[r²SCAN+rVV10] AlI3 in P2_1/c: number of 3p electrons per aluminum atom in filled states = 1.7, number of 5p electrons per iodine atom in filled states = 5.2, band center ε_5p − E_VBM of occupied I states = -1.55 eV